An O atom (neighbours Ga at 1.84 Å (which has 4 O), Zn at 1.98 Å (4 O), Zn at 2.05 Å (3 O), Zn at 2.08 Å (4 O); 2.99 Å from the defect) at an O vacancy holding two H (charge 0; as two H on metals; the missing O was bonded to 1 In, 1 Ga and 2 Zn; nearest metals Zn at 2.0 Å, Zn at 2.0 Å, Ga at 2.5 Å, In at 2.8 Å and Zn at 3.1 Å) in amorphous In-Ga-Zn oxide (In:Ga:Zn = 2:1:2) was studied in HSE06 ΔSCF on r2SCAN geometries (remark: not checked against measurements; a learned potential made the glass; includes a lasting rearrangement of the glass), where its core-level O 1s binding-energy shift (relative to its element's mean in the defect-free film) equals 0.75 eV.

Within r2SCAN-D4//ωB97X-D3(BJ), the gas-phase DI channel e⁻ + TaO(OH) → 2e⁻ + Ta(OH)⁺ + O (remark: not checked against measurements; a ground state's spin is unsure) is found to have a thermochemical threshold energy at 0 K of 15.08 eV.

A surface Mo atom (bonded to 2 O and 10 Mo, and to Cl of the adsorbate; 1.0 Å below the adsorbate-free surface's top heavy atom) beside reacted AlCl3 (split into AlCl2 (on O) and Cl (on Mo)) on Mo(110) with half a monolayer of O adsorbed at three-fold hollows in a (2×1) pattern (adsorbed at a surface density of 0.89 × 10¹⁴ per cm²) was studied in r2SCAN on r2SCAN+rVV10 geometries (remark: other products may be lower), where its Bader charge of Mo (ground state) equals 0.69 e and its Bader charge of Mo (with the core hole, counting its charge) equals 0.24 e.

Within RPBE + harmonic transition-state theory on rescaled r2SCAN geometries and vibrations, F migration by the interstitial mechanism in Ta2N in P-31m (in the slowest direction, along [001]) (remark: not checked against measurements; most of the impurity would be trapped at vacancies, so a measured diffusivity would be lower; reaching this path from the most stable site may cost more) is found to have a log10 of the diffusivity in m²/s (100 °C) of -21.2, a log10 of the diffusivity in m²/s (400 °C) of -14.5, a log10 of the diffusivity in m²/s (800 °C) of -11.4, an activation energy of diffusion (Arrhenius slope at 400 °C) of 1.11 eV and a log10 of the diffusion prefactor D0 in m²/s (400 °C) of -6.2.

The (210) surface plane of cubic AlPd in P213 (outer planes as cut: AlPd/AlPd/Pd/Al at depths of 0.0/1.5/1.7/1.8 Å) was studied in rev-vdW-DF2 (remark: not checked against measurements), where its surface energy equals 2.06 J/m².

The reaction BuCN → C5H8N* + H* (by C-H scission; BuCN = pentanenitrile) on bare Cu(111) (0.88 nm² cell) was studied in rev-vdW-DF2//r2SCAN+rVV10 (remark: not checked against measurements), where its reaction energy (from the separated reactants to the adsorbed products) equals 0.12 eV.

the reaction Hf(HN(CH3)2)(N(CH3)2)(NH)* → Hf(N(CH3)2)(NH)* + HN(CH3)2* on Hf/N-terminated HfN(100) was studied in RPBE//rev-vdW-DF2 (remark: this method puts whole depositions too far uphill; the program warned about an electronic state), where its reaction energy (each species adsorbed separately) equals 0.16 eV.

Within harmonic transition-state theory on r2SCAN+rVV10//rev-vdW-DF2, the reaction Ir(cyclo[CCHCHCHCH])(CO)2* → Ir(CO)2* + cyclo[CCHCHCHCH]* on Si-terminated IrSi(011) (axes b < a < c) (remark: the same calculation in rev-vdW-DF2 missed its lab check on barriers) is found to have a log10 of the forward rate constant in s⁻¹ (200 °C) of 4.5, a log10 of the forward rate constant in s⁻¹ (300 °C) of 6.1, a log10 of the forward rate constant in s⁻¹ (400 °C) of 7.3 and a log10 of the backward rate constant in s⁻¹ (300 °C, per site at unit coverages) of 2.5.